formula	theory	remark	Schottky barrier height for electrons [eV]	Schottky barrier height for holes [eV]
Pnma NiSi(001) on Pca21 ZrO2(100)	r2SCAN+rVV10 with HSE06 band edges	this method failed a lab check: a barrier's change between two metals on one substrate	1.15	4.35
P63/mmc C(0001) on Pnma BaCO3(100)	r2SCAN+rVV10 with HSE06 band edges	this method failed a lab check: a barrier's change between two metals on one substrate	3.97	2.30
P63/mmc Re(10-11) on Pna21 CdP2(100)	r2SCAN+rVV10 with HSE06 band edges	this method failed a lab check: a barrier's change between two metals on one substrate	1.21	0.910
LaSb(100) [Fm-3m] contact on CdTe(100) [F-43m]	r2SCAN+rVV10 with HSE06 band edges	this method failed a lab check: a barrier's change between two metals on one substrate	0.732	0.560